DFT results

| compound | symmetry | system | method | remark | result |
|---|---|---|---|---|---|
| Ta$_{4}$ScC$_{5}$ | R$\bar{3}$m | - | DFT-r2SCAN | - | density 12.15 g/cm³; E$_{hull}$ (compound itself excluded from the hull) 34 meV per atom; cohesive energy E$_{c}$ 8.12 eV per atom; DOS(E$_{F}$) 0.26 per eV per atom |
| Ir$_{2}$ThGe$_{2}$ | P4/nmm | (103)-oriented surface | DFT-r2SCAN | - | surface energy γ 1.50 J/m² |
| Lu$_{2}$Te$_{3}$ | Fddd | - | G0W0 with spin-orbit coupling | - | calculated bandgap 1.21 eV |
| ScCu$_{2}$YTe$_{4}$ | P3m1 | - | r2SCAN+rVV10 | - | bulk modulus B$_{0}$ 60 GPa |
| AuY$_{5}$Te$_{4}$ | I4/m | (001)-oriented surface | r2SCAN+rVV10 | - | surface energy γ 0.70 J/m² |
| Pb$_{2}$B$_{2}$O$_{5}$ | P1 | - | an optimally tuned hybrid with spin-orbit coupling | - | calculated bandgap 4.35 eV |
| Cu2SiTe3 | Cc | - | strained cells' levels (r2SCAN, without spin-orbit coupling) | - | deformation potential constant E$_{1}$ for electrons 4.5 eV |
| Zr$_{5}$O$_{2}$N | C2/c | - | r2SCAN with the coupling to phonons | - | linear specific heat coefficient at the r2SCAN level 11.78 mJ/(mol K²) |
| Sc4AsS3 | Cmmm | spin-orbit: if heavy | DFT-r2SCAN | - | r2SCAN electron-phonon resistivity at 300 K in the lowest-resistivity direction, including any SOC correction 26.83 micro-ohm cm; resistivity along the most resistive direction divided by that along the least resistive (r²SCAN, any spin-orbit correction included) 1.03; ρ$_{ph}$(77 K) from Ziman's formula (r2SCAN, with any SOC correction) 3.62 micro-ohm cm; (1/ρ)(dρ/dT) of the phonon-limited resistivity at 300 K in r2SCAN with any SOC correction 0.372 % per K; r2SCAN Drude scattering time τ of electrons at 300 K, including any SOC correction 6.5 fs; plasma energy ħω_p (r2SCAN) 5.28 eV |
| CaLu2Co9 | R-3m | - | r2SCAN+DMFT at 600 K with a fixed double counting | - | resistivity change with the assumed scattering rate scaled by 0.1 33 %; paramagnetic DMFT electronic thermal conductivity at 600 K 15.6 W m-1 K-1 |
| wolframite InTaO4 | P2/c | - | r2SCAN with the gap of HSE06, with independent particles | - | maximum refractive index over all polarization directions at a wavelength of 633 nm 2.12 |
| gamma-WFe$_{2}$O$_{6}$ | - | - | r2SCAN+U | - | bulk modulus B$_{0}$ 174 GPa |
| BeRu$_{2}$Ta | Fm$\bar{3}$m | - | DFT-r2SCAN | - | net magnetization 0.00 μB/atom |
| Al$_{7}$Au$_{3}$Ho | R$\bar{3}$c | (11$\bar{2}$0)-oriented surface | DFT-PBEsol | - | surface energy γ 1.43 J/m² |
| MnCd$_{2}$Te$_{3}$ | Imm2 | temperature: 300 | Boltzmann equation in the hybrid HSE06 | without scattering by spins | orientation-averaged phonon thermal conductivity at 300 K calculated with the HSE06 hybrid functional 5.91 W m-1 K-1; lattice contribution to the thermal conductivity at 300 K, minimized over direction (Boltzmann equation, HSE06 hybrid functional) 5.52 W m-1 K-1; anisotropy factor κ$_{lat}$(max)/κ$_{lat}$(min) at T = 300 K from the BTE with the HSE06 hybrid functional 1.12 |
| InAgMg$_{14}$ | P3m1 | - | DFT-r2SCAN | - | net magnetization 0.00 μB/atom |
| AlGaAg$_{2}$O$_{4}$ | P$\bar{3}$m1 | - | a model fitted to full electron-phonon transport (PBEsol, on bands fitted to HSE06's) | - | optimised power factor S²σ for hole doping (directional mean, model calibrated on full matrix elements) 26 μW/(cm K²) |
| YCrB$_{2}$O$_{6}$ | R$\bar{3}$ | - | r2SCAN+U, from the elastic constants | - | polycrystalline P-wave velocity V$_{P}$ 8.17 km/s; S-wave velocity V$_{S}$ of the polycrystalline aggregate 4.31 km/s; Θ$_{D}$ (elastic) 646 K |
| Zn$_{4}$OS$_{3}$ | P$\bar{4}$3m | - | PBEsol, with HSE06's band energies | - | hole momentum relaxation time 20 fs; hole mobility μ$_{h}$ along the most favorable axis, calculated with full matrix elements 32 cm²/Vs; magnitude of the thermoelectric power α for hole doping of 10¹⁸ cm⁻³ within that model 540 μV K⁻¹; valence-band DOS mass m*$_{DOS}$ based on HSE06 band energies 1.84 m_e; electron mobility weighted by the density-of-states effective mass to the power 3/2 40 cm²/Vs; p-type weighted mobility μ$_{p}$(m$_{d}$*/m$_{0}$)^(3/2) 80 cm²/Vs |
| GaAgSeS | Cc | (20$\bar{1}$)-oriented surface | r2SCAN+rVV10 | - | surface energy γ 0.53 J/m² |
| V$_{3}$GaO$_{9}$ | C2/m | - | r2SCAN+U | - | formation energy from the elements -2.24 eV per atom |
| Sc$_{2}$Ba$_{3}$F$_{12}$ | P4/mbm | gap: HSE06, wavelength: 589, thickness: 500 | DFT-r2SCAN | - | calculated Kane energy E$_{P}$ of the lowest direct interband transition 0.00 eV |
| AgPt2Se3 | P-3m1 | - | G0W0 with spin-orbit coupling | - | calculated bandgap 0.20 eV |
| TiSe$_{2}$O$_{6}$ | P2$_{1}$/c | - | DFT-r2SCAN | - | calculated min. direct gap 3.27 eV |